Computed values

optB88-vdW predicts that MgCdAs4 (space group F222) (remark: doubtful: it includes the strain energy of another functional's geometry) has a formation energy referenced to the I4122 phases of CdAs₂ and MgAs₂ of 2.534 meV/atom.